## RuRh5Al6 (Immm)
r2SCAN results
shortest Ru–Al distance: 2.56 angstrom
shortest Rh–Al distance: 2.57 angstrom

## Pd7In2Ga2 (P-1)
r2SCAN results
shortest Pd–Ga distance: 2.50 angstrom
shortest Pd–In distance: 2.65 angstrom

## Mn₂Pd₅Au (No. 55)
r2SCAN results
shortest Mn–Pd distance: 2.73 angstrom
closest Pd–Pd contact distance: 2.76 angstrom
shortest Pd–Au distance: 2.77 angstrom

## La3In2Ge (P-3m1)
r2SCAN results
shortest La–Ge distance: 3.26 angstrom
shortest La–In distance: 3.27 angstrom